Calculated properties

crystal & case & method & remark & energy of the transition state less that on the clean surface, both relative to the gas [eV] \\
\hline
reaction AlCl3* → AlCl2* + Cl* on Al-terminated RuAl(100) precovered with 1.9 tmm per nm² & 1.07 nm² cell, tmm: trimethylenemethane & optB88-vdW//rev-vdW-DF2 & the same calculation in rev-vdW-DF2 missed its lab check on clean surfaces' barriers; the saddle has no imaginary mode on a rigid slab; the saddle is mainly another motion than the bond's breaking; the clean surface's value is doubtful & 0.47 \\